orthorhombic Bi2Al4O9 (010)/orthorhombic BaTiO3 (010) / r²SCAN+rVV10 with HSE06 band edges / VBO (Bi2Al4O9 relative to BaTiO3) -0.305 eV / CBO (Bi2Al4O9 relative to BaTiO3) 0.0396 eV
trigonal MgBr2 (0001) grown on monoclinic MnPS3 (001) / r²SCAN+rVV10 / separation work 0.186 J m-2 / minimum distance across the interface d_min 3.56 Å / interface dipole -0.0177 eV
cubic KBr (100)/cubic K2Se (110), coincidence cell 2 / r²SCAN+rVV10 with HSE06 band edges / VBO (KBr relative to K2Se) -1.93 eV / CBO (KBr relative to K2Se) 0.623 eV
orthorhombic SrSnO3 (010) grown on orthorhombic Bi2Al4O9 (001), coincidence cell 4 / r²SCAN+rVV10 / separation work 1.06 J m-2 / minimum distance across the interface d_min 2.09 Å / interface dipole 0.966 eV